When Ti on the Al site at the Σ5 (310)[001] symmetric tilt grain boundary of L1_2 Al$_3$Sc (areal solute density 0.95 atoms/nm²) is calculated with DFT-PBEsol (remark: not checked against measurements), the ΔE$_{seg}$, most stable site, referenced to the like site in bulk Al$_3$Sc (negative for binding) is -1.42 eV.